* CsTlHfF6 (P312, trigonal): PET-MAD-S 1.6 (machine-learned potential) volume 23.4 Å3/atom
* In2Ga4NP4As (P1, triclinic), -1% biaxial strain in the (100) plane: r²SCAN elastic strain energy 2.048 meV per atom, mean in-plane normal stress in the tension-positive convention -1.621 GPa
* SrClI (P4/nmm): SCAN+rVV10 E_form -2.56 eV/atom
* InGa6As5Sb2 (Imm2, orthorhombic): HSE calculated E_g^dir 0.530 eV
* Cs2SnBrI3 (Immm): LDA calculated E_g^dir 0.963 eV
* LuInF4 (C2/c, monoclinic): GGA-PBEsol calculated E_g^dir 2.698 eV
* CuRhO2 (C2/m, monoclinic): PET-OMAD-S (machine-learned potential) compression modulus 178 GPa
* Sc2SiTe (R-3m, rhombohedral), +1% biaxial strain in the (10-10) plane: PET-OMat-S (machine-learned potential) elastic strain energy 1.711 meV per atom, mean in-plane normal stress in the tension-positive convention 1.152 GPa
* GaAl2As2Sb (I-4m2), +1.5% uniaxial strain along [100]: GGA-PBEsol calculated E_g^dir 0.810 eV
* ZrSn2S5Se (Cm, monoclinic): DSH calculated E_g^dir 1.733 eV
* AgLiSn2Br6 (R3): r²SCAN E_form -1.03 eV/atom
* Rb2TeF4Br2 (I4/mmm, tetragonal): GGA-PBEsol lowest Γ-point phonon frequency excluding acoustic modes (imaginary reported as negative) 32.49 1/cm, mean high-frequency relative permittivity 3.023, polarization-averaged long-wavelength refractive index 1.739, birefringence (n_e − n_o) 0.549
* RbInO2 (R3m, rhombohedral): optB86b-vdW volume 15.7 Å3/atom
* IrPt2Pd (P4/mmm, tetragonal), on the lattice of CoPt2Pd: PBEsol+DMFT largest persistent d-electron local moment in the paramagnet 0.052 Bohr magnetons, largest instantaneous d-electron local moment 0.752 Bohr magnetons, quasi-particle mass in units of the bare band mass 1.020
* NiPdGaAl (F-43m, cubic): GGA-PBEsol intrinsic resistivity at 300 K 11.7 μΩ-cm
* Mg2Cd3ZnO6 (C2, monoclinic): HSE E_form -1.60 eV/atom